Simulation summary

formula; space group; system; functional; result
Ir14Zn14B(0001) surface; No. 143; slab: large; RPBE; "DFT (RPBE) adsorption energy for Cl* -1.26 eV; RPBE-calculated adsorption energy E_ads for OH -1.35 eV; difference in adsorption energy (Cl minus OH) calculated with the RPBE functional 0.09 eV"
Ir12Zn12B(1 0 -2) surface; No. 8; slab: large; RPBE; "DFT (RPBE) adsorption energy for Cl* -1.59 eV; RPBE-calculated adsorption energy E_ads for OH -1.64 eV; difference in adsorption energy (Cl minus OH) calculated with the RPBE functional 0.06 eV"
CoTeSe(0 1 0) surface; No. 29; slab: large; RPBE; DFT (RPBE) adsorption energy for Cl* -0.16 eV
Ir28Zn28B(0001) surface; No. 143; slab: large; RPBE; "DFT (RPBE) adsorption energy for Cl* -1.31 eV; RPBE-calculated adsorption energy E_ads for OH -1.40 eV; difference in adsorption energy (Cl minus OH) calculated with the RPBE functional 0.09 eV"